tetragonal BaTiO3(100) covered by trigonal PdTe2(0001) / r²SCAN+rVV10 with HSE06 band edges (remark: this method failed a lab check: a barrier's change between two metals on one substrate) / n-type Schottky barrier: 0.90 eV / p-type Schottky barrier: 2.38 eV
Pnma Nb2C(100) on P63mc ZnO(10-10) / r²SCAN+rVV10 with HSE06 band edges (remark: this method failed a lab check: a barrier's change between two metals on one substrate) / n-type Schottky barrier: -0.07 eV / p-type Schottky barrier: 2.59 eV
cubic CdS(110) covered by hexagonal WN(10-10) / r²SCAN+rVV10 with HSE06 band edges (remark: this method failed a lab check: a barrier's change between two metals on one substrate) / n-type Schottky barrier: 0.34 eV / p-type Schottky barrier: 1.77 eV
film of Ir(111) on CaTiO3(001) / r²SCAN+rVV10 with HSE06 band edges / n-type Schottky barrier: 0.62 eV
Rh3Te2/AlGaN2(000-1) Schottky junction / r²SCAN with HSE06 band edges (remark: this method failed its lab check) / n-type Schottky barrier: 2.79 eV / p-type Schottky barrier: 1.39 eV
tetragonal Ca4Bi2O(001) covered by hexagonal Co(10-11) / r²SCAN+rVV10 with HSE06 band edges (remark: this method failed a lab check: a barrier's change between two metals on one substrate) / n-type Schottky barrier: 0.40 eV / p-type Schottky barrier: 0.52 eV
B in place of Ge or Si at the interface of Ti5Si3(0001) on Si0.5Ge0.5(111), 1.88×10¹⁴ per cm² / DFT-r2SCAN (remark: another sort of site lies lower; an idealized interface; this method failed its lab check) / n-type Schottky barrier height: 0.43 eV / φB,p: 0.17 eV
tetragonal MnO2(110) covered by tetragonal WSi2(101) / r²SCAN+rVV10 with HSE06 band edges (remark: this method failed a lab check: a barrier's change between two metals on one substrate) / n-type Schottky barrier: 0.27 eV / p-type Schottky barrier: 1.50 eV
I4/mmm Y2BiO2(103) on R-3m LaCuO2(01-12) / r²SCAN+rVV10 with HSE06 band edges (remark: this method failed a lab check: a barrier's change between two metals on one substrate) / n-type Schottky barrier: 2.01 eV / p-type Schottky barrier: 1.81 eV
YNi3 on InGaAs2(001) / r²SCAN with HSE06 band edges (remark: this method failed its lab check) / n-type Schottky barrier: -0.35 eV / p-type Schottky barrier: 0.87 eV
NiSb/β-Ga2O3(100) Schottky junction / r²SCAN with HSE06 band edges (remark: this method failed its lab check) / n-type Schottky barrier: 0.96 eV / p-type Schottky barrier: 3.23 eV
hexagonal K3As(10-10) covered by cubic Ca(111) / r²SCAN+rVV10 with HSE06 band edges (remark: this method failed a lab check: a barrier's change between two metals on one substrate) / n-type Schottky barrier: 0.10 eV / p-type Schottky barrier: 0.63 eV
Nb3In/AlN(000-1) Schottky junction / r²SCAN with HSE06 band edges (remark: this method failed its lab check) / n-type Schottky barrier: 1.89 eV / p-type Schottky barrier: 3.72 eV
tetragonal Ba2ZrS4(001) covered by cubic Pd(100) / r²SCAN+rVV10 with HSE06 band edges (remark: this method failed a lab check: a barrier's change between two metals on one substrate) / n-type Schottky barrier: -0.27 eV / p-type Schottky barrier: 1.63 eV
TiCr2 on ZnO(0001) / r²SCAN with HSE06 band edges (remark: this method failed its lab check) / n-type Schottky barrier: -1.07 eV / p-type Schottky barrier: 3.57 eV
interstitial H at the NiGe(212)/Ge(001) interface, impurity sheet density 1.55×10¹⁴ cm⁻² / DFT-r2SCAN (remark: the Fermi level reaches a band edge; an idealized interface; this method failed its lab check) / n-type Schottky barrier height: 0.28 eV / φB,p: 0.08 eV
Cmcm LaRh(010) on P-4m2 Si3Ge(112) [diamond structure (110)] / r²SCAN+rVV10 with HSE06 band edges (remark: this method failed a lab check: a barrier's change between two metals on one substrate) / n-type Schottky barrier: 0.45 eV / p-type Schottky barrier: 0.37 eV
YIn3 on BeTe(001) / r²SCAN with HSE06 band edges (remark: this method failed its lab check) / n-type Schottky barrier: 1.39 eV / p-type Schottky barrier: 1.01 eV
film of CuAu(101) on α-cristobalite-type SiO2(001) / r²SCAN+rVV10 with HSE06 band edges / n-type Schottky barrier: 3.76 eV
Al/AlN(10-10) Schottky junction / r²SCAN with HSE06 band edges (remark: this method failed its lab check) / n-type Schottky barrier: 2.28 eV / p-type Schottky barrier: 3.33 eV [expt.: Al on AlN: Schottky barrier for electrons = 1.76 eV (film)]
cubic MnSe(100) covered by cubic ZrC(100) / r²SCAN+rVV10 with HSE06 band edges (remark: this method failed a lab check: a barrier's change between two metals on one substrate) / n-type Schottky barrier: 1.76 eV / p-type Schottky barrier: 0.43 eV
tetragonal AgInS2(101) covered by hexagonal Nb3Te4(10-10) / r²SCAN+rVV10 with HSE06 band edges (remark: this method failed a lab check: a barrier's change between two metals on one substrate) / n-type Schottky barrier: 0.57 eV / p-type Schottky barrier: 0.88 eV
In(101) on Ta3N5(110) (pseudobrookite structure) / r²SCAN+rVV10 with HSE06 band edges / n-type Schottky barrier: 0.22 eV
tetragonal Ba2HfS4(001) covered by hexagonal AuSn(10-11) / r²SCAN+rVV10 with HSE06 band edges (remark: this method failed a lab check: a barrier's change between two metals on one substrate) / n-type Schottky barrier: -0.10 eV / p-type Schottky barrier: 1.72 eV